Simulation summary

DFT (r2SCAN) predicts that the cadmium monoantimonide (010) surface in Pbca (8.3 Å film) has an electron affinity χ of 3.72 eV.

DFT (PBEsol) predicts that the α-quartz silicon(IV) oxide (0001) surface (9.1 Å film) has an electron affinity χ of 4.75 eV. Measurements on SiO2 (amorphous) find an electron affinity of 0.9 eV (300 K, approximate).

DFT (PBE) predicts that the Cs2PdC2 (11-20) surface in P-3m1 (11.5 Å film) has an electron affinity χ of 1.16 eV.

PBEsol+D3 predicts that the dilithium oxide (110) surface in Fm-3m (13.1 Å film) has an electron affinity χ of 1.39 eV.

optB88-vdW predicts that a thin film exposing the (001) face of germanium oxide (about 9 Å thick, with Se for the outermost O) has an electron affinity χ of 5.33 eV.

DFT (PBEsol) predicts that the ordered Sn0.5Ge0.5N (010) surface in Ima2 (11.5 Å film) has an electron affinity χ of 3.90 eV.

DFT-LDA gives an isolated sheet of orthorhombic silicon diphosphide in Pbam (1 layer) an electron affinity χ of 4.45 eV.

DFT-LDA predicts that a sheet of As2Se3 in R-3m (2 layers) has an electron affinity χ of 4.66 eV.